DFT results

HSE06 ΔSCF on r²SCAN+rVV10 geometries gives an N atom (bonded to 2 C and Zr; one of 2 alike) of intact adsorbed Zr(NMe2)4 on bare (110) face of GaAs (θ = 0.74 nm⁻²) (remark: not checked against measurements) a N 1s XPS chemical shift referenced to nitrogen bonded to 2 C and Zr in gaseous tetrakis(dimethylamido)zirconium(IV) of 0.32 eV.
r²SCAN ΔSCF on r²SCAN+rVV10 geometries gives an N atom (in C8H22N2Si; bonded to 2 H, C and Si) of reacted SiH2(NHtBu)2 (turned into C8H23N2Si (with H from the slab, on Ru)) on Ru(0001), with a full layer of H in fcc hollows (coverage 0.63 per nm²) (remark: not checked against measurements; other products may be lower) a core-level N 1s binding-energy shift (relative to N bonded to H, C and Si in gaseous SiH2(NHtBu)2, after adding the adsorbate-free surface's work function) of 2.33 eV, an initial-state part of the N 1s shift (relative to N bonded to H, C and Si in gaseous SiH2(NHtBu)2, after adding the adsorbate-free surface's work function) of 4.29 eV and a final-state (screening) part of the N 1s shift (relative to N bonded to H, C and Si in gaseous SiH2(NHtBu)2, after adding the adsorbate-free surface's work function) of -1.96 eV.
PBEsol ΔSCF on r²SCAN geometries predicts that a defect pair of a N atom occupying an O lattice site and a Si atom occupying a La lattice site in hexagonal La$_2$O$_3$ [P$\bar{3}$m1, #164] (charge 0, on the O site with 4 La at 2.37 to 2.45 Å, atom: N with 1 Si at 1.71 Å and 3 La at 2.50 to 2.62 Å, part of the defect) (remark: such values missed their lab check) has a ΔE$_B$(N 1s) relative to N_O (q = -1) of 0.64 eV.
HSE06 ΔSCF gives an N atom (bonded to 1 H at 1.03 Å and 3 Si at 1.84 to 1.89 Å; 3.4 Å from the defect's centre; 1.4 Å into the amorphous Si3N4 from the interface) at interstitial H (charge +1; 0.4 Å into the amorphous Si3N4 from the interface) in a stack of Si3N4 on Si(001) (remark: atoms' shifts narrowly missed their lab check; one small model of the interface; a bond of the stack has broken) a defect-induced shift in the N 1s binding energy of the same atom of 2.29 eV.